Computed values

1. SnMg2N [P63/mmc]: r²SCAN visible transmittance T_vis at a film thickness of 10 nm 37 %